compound	case	method	remark	length of the shortest tantalum–nitrogen bond [Å]	longest Ta–N bond length [Å]	interatomic distance of the Ta-Cl bond (substrate to adsorbate) [Å]
distorted cubic TaN(100) without adsorbates	surface Ta atom (bonded to 5 N, and to Cl of the adsorbate; 0.7 Å below the adsorbate-free surface's top heavy atom; one of 2 alike) beside intact adsorbed TiCl4, surface coverage 0.65 nm⁻²	r2SCAN+rVV10	the thin slab distorts; the surface is metastable, as it has a lower form	2.15	2.31	2.51